Calculated properties

Q: What does DFT (r2SCAN) give for PbCd2O4 (Pbam, no. 55)?
A: The average LTC at 300 K excluding isotope scattering, from r2SCAN Boltzmann transport calculations is 4.89 W m-1 K-1 and the four-phonon scattering fraction for heat-carrying modes at 300 K from the Boltzmann transport equation with r2SCAN is 6 %.

Q: What does DFT (r2SCAN) give for OsSb2 (Pnnm, no. 58)?
A: The average LTC at 300 K excluding isotope scattering, from r2SCAN Boltzmann transport calculations is 26.39 W m-1 K-1 and the four-phonon scattering fraction for heat-carrying modes at 300 K from the Boltzmann transport equation with r2SCAN is 6 %.

Q: What does DFT (r2SCAN) give for CuTh5PO9 (P-3m1, no. 164) (temperature: 300)?
A: The average LTC at 300 K excluding isotope scattering, from r2SCAN Boltzmann transport calculations is 7.78 W m-1 K-1, the four-phonon scattering fraction for heat-carrying modes at 300 K from the Boltzmann transport equation with r2SCAN is 6 % and the Λ50 at 300 K (phonon BTE, r2SCAN) is 28.4 nm.

Task: estimate the DFT (r2SCAN) result for KInGe2O6 (C2/c, no. 15).
Answer: average LTC at 300 K excluding isotope scattering, from r2SCAN Boltzmann transport calculations 5.26 W m-1 K-1 and four-phonon scattering fraction for heat-carrying modes at 300 K from the Boltzmann transport equation with r2SCAN 5 %

Q: What does DFT (r2SCAN) give for 10H-ZnS (P6_3mc, no. 186)?
A: The average LTC at 300 K excluding isotope scattering, from r2SCAN Boltzmann transport calculations is 29.73 W m-1 K-1 and the four-phonon scattering fraction for heat-carrying modes at 300 K from the Boltzmann transport equation with r2SCAN is 16 %.

Q: What does DFT (r2SCAN) give for SrGeOSe2 (P2_12_12_1, no. 19)?
A: The average LTC at 300 K excluding isotope scattering, from r2SCAN Boltzmann transport calculations is 1.08 W m-1 K-1 and the four-phonon scattering fraction for heat-carrying modes at 300 K from the Boltzmann transport equation with r2SCAN is 8 %.

Q: What does DFT (r2SCAN) give for Hg2GeS4 (Pmn2_1, no. 31)?
A: The average LTC at 300 K excluding isotope scattering, from r2SCAN Boltzmann transport calculations is 0.58 W m-1 K-1 and the four-phonon scattering fraction for heat-carrying modes at 300 K from the Boltzmann transport equation with r2SCAN is 25 %.

Task: estimate the DFT (r2SCAN) result for fluorite-type RaF2.
Answer: average LTC at 300 K excluding isotope scattering, from r2SCAN Boltzmann transport calculations 8.63 W m-1 K-1 and four-phonon scattering fraction for heat-carrying modes at 300 K from the Boltzmann transport equation with r2SCAN 11 %

Task: estimate the DFT (r2SCAN) result for TiSnO4 (P2/c).
Answer: average LTC at 300 K excluding isotope scattering, from r2SCAN Boltzmann transport calculations 11.84 W m-1 K-1 and four-phonon scattering fraction for heat-carrying modes at 300 K from the Boltzmann transport equation with r2SCAN 4 %

Q: What does DFT (r2SCAN) give for CeThN2Te (Cmmm, no. 65)?
A: The average LTC at 300 K excluding isotope scattering, from r2SCAN Boltzmann transport calculations is 6.33 W m-1 K-1 and the four-phonon scattering fraction for heat-carrying modes at 300 K from the Boltzmann transport equation with r2SCAN is 10 %.

Task: estimate the DFT (r2SCAN) result for ScIn(PO4)2 (I-4m2, no. 119).
Answer: average LTC at 300 K excluding isotope scattering, from r2SCAN Boltzmann transport calculations 9.52 W m-1 K-1 and four-phonon scattering fraction for heat-carrying modes at 300 K from the Boltzmann transport equation with r2SCAN 6 %

Q: What does DFT (r2SCAN) give for Rb2Li2HfSe4 (C2/m)?
A: The average LTC at 300 K excluding isotope scattering, from r2SCAN Boltzmann transport calculations is 1.62 W m-1 K-1 and the four-phonon scattering fraction for heat-carrying modes at 300 K from the Boltzmann transport equation with r2SCAN is 9 %.

Task: estimate the DFT (r2SCAN) result for BeWN2 (P6_3mc, no. 186) (temperature: 300).
Answer: average LTC at 300 K excluding isotope scattering, from r2SCAN Boltzmann transport calculations 44.54 W m-1 K-1, four-phonon scattering fraction for heat-carrying modes at 300 K from the Boltzmann transport equation with r2SCAN 3 % and Λ50 at 300 K (phonon BTE, r2SCAN) 80.9 nm